Calculated properties

* amorphous mixed oxide of indium, gallium and zinc in the atomic proportions 2:3:1, H atom (neighbours Ga at 1.57 Å (which has 3 O); nearest O at 2.49 and 2.64 Å) at an O vacancy holding one H (charge 0; as H on metal; the missing O was bonded to 1 In and 2 Ga; nearest metals In at 2.0 Å, Zn at 2.2 Å, In at 3.1 Å, Ga at 3.2 Å and Ga at 3.2 Å): DFT (r2SCAN) (remark: not checked against measurements; a learned potential made the glass; this form is never the stable one in HSE06) isotropic ¹H hyperfine coupling 5.1 MHz, principal ¹H hyperfine value (smallest in size) 4.3 MHz, principal ¹H hyperfine value (middle in size) 4.6 MHz, principal ¹H hyperfine value (largest in size) 6.5 MHz